Simulation summary

With DFT-PBEsol, we obtain for monolayer NbOBr₂ in the NbOI₂ structure (+2% uniaxial strain along the halogen-bridged direction with the perpendicular axis clamped, polar-start relaxation) (remark: not checked against measurements) a 2D stress along the M–O chain direction, tension positive of 0.11 N/m and a 2D stress along the halogen-bridged axis, positive if tensile of 1.28 N/m.